{"compound": "β-Ga2O3", "space_group": "C2/m", "system": "C on O's site next to interstitial Li, charge +1, on the O site with 3 Ga at 1.84 to 1.94 Å, atom: Li with 3 O at 1.75 to 1.87 Å and 4 Ga at 2.42 to 2.56 Å, part of the defect", "method": "PBEsol ΔSCF on r2SCAN geometries", "remark": "such values missed their lab check, which had only other elements", "Li 1s core-level binding energy shift relative to substitutional Li on the Ga site in charge state -2 [eV]": 2.17}